Computed values

With DFT (LDA), we obtain for PtCu [No. 5] (remark: doubtful: it includes the strain energy of another functional's geometry) a total energy with respect to the R-3m-ordered phase of 61.12 meV per atom.
Calculations on ordered Hf0.5Zr0.5H2 [No. 123] with PET-MAD-S 1.6 (machine-learned potential) yield a total energy with respect to the R-3m-ordered phase of -0.755 meV per atom.
Calculations on B2 cobalt monoaluminide [No. 221] with optB88-vdW (remark: doubtful: it includes the strain energy of another functional's geometry) yield a total energy with respect to the R-3m-ordered phase of -362.0 meV per atom.
Calculations on CoNi [No. 74] with MACE-MPA-0 (machine-learned potential) yield a total energy with respect to the R-3m-ordered phase of -1.871 meV per atom.
Calculations on Nb2CN [No. 227] with vdW-DF-cx (remark: doubtful: it includes the strain energy of another functional's geometry) yield a total energy with respect to the R-3m-ordered phase of 4.393 meV per atom.
With DFT (PBE), we obtain for ordered SnS0.5Se0.5 [No. 74] a total energy with respect to the R-3m-ordered phase of 4.799 meV per atom.
With PET-OMat-S (machine-learned potential), we obtain for Hf2CN [P4/mmm] a total energy with respect to the R-3m-ordered phase of 3.229 meV per atom.
Calculations on MgAl [No. 123] with EAM (force field) yield a total energy with respect to the R-3m-ordered phase of 0.010 meV per atom.
With rigid-ion Morse (force field), we obtain for ordered Ba0.5Sr0.5O [No. 74] (C2/m-ordered) a total energy with respect to the R-3m-ordered phase of 14.90 meV per atom.
Calculations on PtAu [Fd-3m] with DFT (PBE) (remark: doubtful: it includes the strain energy of another functional's geometry) yield a total energy with respect to the R-3m-ordered phase of 1.540 meV per atom.
With DFT (r2SCAN), we obtain for potassium bismuth disulfide (KBiS2) [No. 74] a total energy with respect to the R-3m-ordered phase of 146.2 meV per atom.
With DFT (PBE), we obtain for PbSnS2 [No. 74] (remark: doubtful: it includes the strain energy of another functional's geometry) a total energy with respect to the R-3m-ordered phase of 0.135 meV per atom.
With SCAN, we obtain for LiSbTe2 [Fd-3m] (remark: doubtful: it includes the strain energy of another functional's geometry) a total energy with respect to the R-3m-ordered phase of -0.218 meV per atom.
With DFT (LDA), we obtain for ordered AgCl0.5Br0.5 [No. 74] (remark: doubtful: it includes the strain energy of another functional's geometry) a total energy with respect to the R-3m-ordered phase of 1.934 meV per atom.
Calculations on RhCo [No. 123] with DFT (r2SCAN) (remark: doubtful: it includes the strain energy of another functional's geometry) yield a total energy with respect to the R-3m-ordered phase of 197.6 meV per atom.
With DFT (LDA), we obtain for FeNiO2 [No. 74] (remark: doubtful: it includes the strain energy of another functional's geometry) a total energy with respect to the R-3m-ordered phase of 4.565 meV per atom.